DFT results

GGA-PBEsol predicts that Hf-substituted perovskite CaTiO3 (4 Hf on Ti sites per 8 formula units) (one quasi-random structure, cell and atomic positions fully optimized) (remark: not checked against measurements) has an energy with respect to 0.5 CaTiO3 + 0.5 CaHfO3 in their perovskite phases of 74.1 meV per formula unit.